DFT results

Rb3Ce2HfSe6 [C2/m] was studied in r2SCAN+rVV10, where its electrons per atom (filled shells, Rb 4p) equals 6.0, its band centre from the Fermi level (filled shells, Rb 4p) equals -12.84 eV, its electrons per atom (filled shells, Ce 5d) equals 1.8, its electrons per atom (filled shells, Ce 4f) equals 1.3, its band centre from the Fermi level (filled shells, Ce 4f) equals -0.92 eV and its electrons per atom (filled shells, Hf 5d) equals 2.6. C₁₆H₁₆ClN₃O₄ [P-1, #2] was studied in r2SCAN+rVV10, where its electrons per atom (filled shells, N 2p) equals 3.1, its band centre from the valence band top (filled shells, N 2p) equals -4.39 eV, its electrons per atom (filled shells, Cl 3p) equals 5.2 and its band centre from the valence band top (filled shells, Cl 3p) equals -2.25 eV. Sc₄CS₂ [Cmmm, #65] was studied in r²SCAN, where its electrons per atom (filled shells, Sc 3d) equals 1.9, its band centre from the Fermi level (filled shells, Sc 3d) equals -2.68 eV, its electrons per atom (filled shells, C 2p) equals 3.5, its band centre from the Fermi level (filled shells, C 2p) equals -2.59 eV, its electrons per atom (filled shells, S 3p) equals 4.7 and its band centre from the Fermi level (filled shells, S 3p) equals -5.38 eV. TiV₂Pd₈ [C2/m, #12] was studied in r²SCAN, where its electrons per atom (filled shells, Ti 3d) equals 2.6, its band centre from the Fermi level (filled shells, Ti 3d) equals -2.45 eV, its electrons per atom (filled shells, V 3d) equals 3.7, its band centre from the Fermi level (filled shells, V 3d) equals -1.81 eV, its electrons per atom (filled shells, Pd 4d) equals 9.3 and its band centre from the Fermi level (filled shells, Pd 4d) equals -3.23 eV. KLaF₄ [Pnma, #62] was studied in r²SCAN, where its electrons per atom (filled shells, K 3p) equals 6.0, its band centre from the valence band top (filled shells, K 3p) equals -9.16 eV, its electrons per atom (filled shells, La 5d) equals 0.9, its band centre from the valence band top (filled shells, La 5d) equals -1.88 eV, its electrons per atom (filled shells, La 4f) equals 0.2 and its band centre from the valence band top (filled shells, La 4f) equals -1.14 eV. Within r²SCAN, CaScAgIn [F-43m] is found to have an electrons per atom (filled shells, Sc 3d) of 1.7, a band centre from the Fermi level (filled shells, Sc 3d) of -1.35 eV, an electrons per atom (filled shells, Ag 4d) of 9.8, a band centre from the Fermi level (filled shells, Ag 4d) of -4.88 eV, an electrons per atom (filled shells, In 5s) of 1.4 and a band centre from the Fermi level (filled shells, In 5s) of -5.56 eV. Within r2SCAN+U, Na₂Ni(SeO₄)₂·2H₂O [P-1, #2] is found to have an electrons per atom (filled shells, O 2p) of 5.0 and a band centre from the valence band top (filled shells, O 2p) of -2.62 eV. Within r²SCAN, CaLaAu₄Zn₂ [P4/mmm, #123] is found to have an electrons per atom (filled shells, Zn 3d) of 10 and a band centre from the Fermi level (filled shells, Zn 3d) of -7.45 eV. Within r²SCAN, AlMo₄Te₄Se₄ [F-43m, #216] is found to have an electrons per atom (filled shells, Al 3p) of 1.9, an electrons per atom (filled shells, Mo 4d) of 5.2, a band centre from the valence band top (filled shells, Mo 4d) of -2.28 eV, an electrons per atom (filled shells, Te 5s) of 1.7, a band centre from the valence band top (filled shells, Te 5s) of -11.31 eV and an electrons per atom (filled shells, Te 5p) of 4.3. Pd6InAl [P4/mmm] was studied in r²SCAN, where its electrons per atom (filled shells, Al 3p) equals 1.9 and its band centre from the Fermi level (filled shells, Al 3p) equals -3.89 eV. Within r²SCAN, CsIF8 [P4/nmm] is found to have an electrons per atom (filled shells, Cs 5p) of 6.0, a band centre from the valence band top (filled shells, Cs 5p) of -3.58 eV, an electrons per atom (filled shells, I 5p) of 1.3, a band centre from the valence band top (filled shells, I 5p) of -6.18 eV, an electrons per atom (filled shells, F 2p) of 5.5 and a band centre from the valence band top (filled shells, F 2p) of -1.99 eV. Y₇Co₆Sn₂₃ [P-3m1, #164] was studied in r²SCAN, where its electrons per atom (filled shells, Sn 5p) equals 2.6 and its band centre from the Fermi level (filled shells, Sn 5p) equals -3.22 eV.